First-principles data

crystal  system  theory  remark  ¹⁷O C_Q [MHz]
amorphous InGaZnO4 (a-InGaZnO4)  O atom (bonded to 1 In, 1 Ga and 1 Zn at 1.84 to 2.06 Å), no defects, quench #3  LAK on r²SCAN geometries  such values missed their lab check; a learned potential made the glass  4.67